orthorhombic AuPd in Pmma, #51, neutral Vac_Au, 32-atom cell | DFT-r2SCAN | electronic density of states near the Fermi level (within about 0.4 eV): 0.903 states/eV per atom